Computed values

[PET-MAD-S 1.6 (machine-learned potential)] Sn9Si (R3m), +2% biaxial strain in the (0001) plane: energy difference ΔE with respect to the unstrained lattice = 7.162 meV per atom, avg. in-plane stress (+ = tension) = 1.651 GPa